[SevenNet-l3i5 (machine-learned potential)] ordered In₀.₅Al₀.₅ScO₃ (R3, no. 146): GH = 80.25 GPa, Young's modulus (Voigt–Reuss–Hill average) = 208.3 GPa, stiffness matrix element C11 = 306.5 GPa, stiffness matrix element C12 = 141.8 GPa, stiffness matrix element C13 = 105.9 GPa, stiffness matrix element C33 = 243.5 GPa